DFT results

Calculations on Pd3Cu5 in Cmmm (+2.4% uniaxial strain along [001], other dimensions held) with HSE06 yield a calculated band gap of 0.00 eV.
With HSE06, we obtain for copper silver bromide (Cu₃AgBr₄) in No. 215 a formation energy per atom of -0.55 eV atom⁻¹.
With r²SCAN, we obtain for ZrRuRhGa in F-43m (+2.25% shear strain between [110] and [001]) a nearest-neighbor distance averaged over all atoms of 2.681 Å, a distance from zirconium to the closest atom in its first coordination shell of 2.688 Å and a d_max from Zr to its first coordination shell of 2.738 Å.
With r²SCAN, we obtain for Mg₂CdC₃N₆ in No. 12 (remark: doubtful) an average electron effective mass of 1.06 m₀.
With GAM, we obtain for the Ti-Mn-Fe compound Ti₃Mn₂Fe in No. 123 ((001) plane strained biaxially by +3%) (remark: doubtful) a lowest zone-centre optic mode frequency (negative when imaginary) of 100.4 cm^-1.
Calculations on the Nb-Pt-Sn compound Nb₆PtSn in No. 200 with PBEsol yield a formation energy per atom of -0.29 eV atom⁻¹.
With LDA+U, we obtain for magnesium cadmium beryllium selenide (Mg₂Cd₂BeSe₅) in No. 44 a calculated direct band gap of 1.281 eV.
Calculations on the Ti-Zn-Ga compound Ti₆ZnGa in No. 200 with PET-OMAD-S (machine-learned potential) yield a volume per atom of 15.5 Å^3/atom.
With HSE06, we obtain for NiAu2Cu in Pmmm a volume per atom of 14.3 Å^3/atom.
With PBEsol, we obtain for TeSeO₆ in No. 34 (remark: doubtful) an average electronic part of the relative permittivity of 4.729 and a directionally averaged long-wavelength refractive index of 2.175.
Calculations on Pb3Zn3Te5Se in Cm with r2SCAN+rVV10 yield a unit cell dimension a of 7.364 Å, a b-axis lattice constant of 12.75 Å, a unit-cell parameter c of 8.807 Å, a density of 6.413 g/cc, a nearest-neighbor distance averaged over all atoms of 2.698 Å and a lattice parameter β (conventional cell) of 106.1 degrees.
Calculations on Sr₄SiGeO₈ in No. 22 (+0.75% [100]/[001] shear strain) with HSE06 (remark: without LO-TO splitting) yield a highest optical phonon frequency at Γ of 889 cm^-1.
Calculations on rutile tungsten(IV) oxide with optB86b-vdW yield a density of states within about 0.4 eV of the Fermi energy of 0.272 states/eV per atom.
With HISS, we obtain for Al₃N₂Sb in No. 119 a density of states within about 0.2 eV of the Fermi energy of 0.270 states/eV per atom.
Calculations on LiLa₂CuO₂S₂ in No. 115 ((100) plane strained biaxially by -0.8%) with GW (G₀W₀@HSE06) yield a calculated direct band gap of 3.504 eV.
Calculations on CaAgSn3 in I4mm with r²SCAN yield a lowest zone-centre optic mode frequency (negative when imaginary) of 19.25 cm^-1.